Within r²SCAN+rVV10, tetragonal SrTiO₃(001) with TiO₂ termination, initially bare, after uptake of 7.4 HCl/nm² (1.21 nm² cell) (remark: a rebuilt layer, which a real surface needn't reach) is found to have a number of broken back bonds in the cell of 8.
Si(111) with a full top-site H termination (one H per top Si atom) after adsorbing 1.7 HCl per nm² (1.15 nm² cell) was studied in r²SCAN+rVV10 (remark: a rebuilt layer, which a real surface needn't reach), where its number of broken back bonds in the cell equals 3.
AlN(0001) with a 3:4 F:top-layer Al ratio, after substitution of 6.0 N nm⁻² by 3 F apiece (1.00 nm² cell) was studied in r²SCAN+rVV10 (remark: a rebuilt layer, which a real surface needn't reach; the polar slab has an unscreened field), where its number of broken back bonds in the cell equals 3.
the H-covered 4H-SiC(000-1) face (H:C = 1:1 in the top layer) after 9.2 H per nm² are replaced by F (0.98 nm² cell) was studied in r²SCAN+rVV10 (remark: a rebuilt layer, which a real surface needn't reach; on the hexagonally stacked one of this polytype's two terraces; this coverage is unstable against its neighbours, or a lower structure was missed), where its number of broken back bonds in the cell equals 12.
Ge(110), with one H on each top Ge atom, after replacing 6.6 H per nm² by Cl (1.36 nm² cell) was studied in r²SCAN+rVV10, where its number of broken back bonds in the cell equals 0.
HF/hexagonal La₂O₃(0001) at 7.5 HF nm⁻², from the clean surface (1.20 nm² cell) was studied in r²SCAN+rVV10 (remark: a rebuilt layer, which a real surface needn't reach), where its number of broken back bonds in the cell equals 42.
Within r²SCAN+rVV10, silver (111) surface, bare before adsorption, with 3.5 × 10¹⁴ N atoms/cm² adsorbed (0.86 nm² cell) (remark: a rebuilt layer, which a real surface needn't reach) is found to have a number of broken back bonds in the cell of 5.
Within r²SCAN+rVV10, initially bare monoclinic WO3(001), after adsorbing 1.8 HCl per nm² (1.08 nm² cell) is found to have a number of broken back bonds in the cell of 0.
the clean C(100)-(2×1) surface of diamond, with symmetric dimers, after uptake of 19.8 Cl atoms/nm² (1.01 nm² cell) was studied in r²SCAN+rVV10 (remark: a rebuilt layer, which a real surface needn't reach; r2SCAN+rVV10's magnetism here may be an artefact), where its number of broken back bonds in the cell equals 32.